YMn2Cm2O4NCl2 (space group P-4m2); r²SCAN; density: 6.96 g/cm³; energy above competing phases: 188 meV/atom; cohesive energy: 5.61 eV/atom
TiIn2Sn (space group Pmma); r²SCAN; volume: 22.9 Å³/atom
In2V2Te5 (space group P3m1); r2SCAN+rVV10 (remark: the magnetic order is undecided); net magnetic moment: 0.00 μB/atom
CoPtGa2Te6 (space group P-3m1); r2SCAN+rVV10 (remark: the magnetic order is undecided); net magnetic moment: 0.05 μB/atom
Fe3C (space group R-3c); r2SCAN with spin-orbit coupling in second variation; orbital moment of the most magnetic atom in r2SCAN: 0.048 μB
Ag2Be2SnS5 (space group Cc); r2SCAN+rVV10; net magnetic moment: 0.00 μB/atom
Ti2N2S (space group P-3m1); r²SCAN; net magnetic moment: 0.00 μB/atom
Pb3TiO4 (space group Pnma); r2SCAN+U+rVV10; density: 8.91 g/cm³; energy above competing phases: 41 meV/atom; states at Fermi level: 0.08 per eV per atom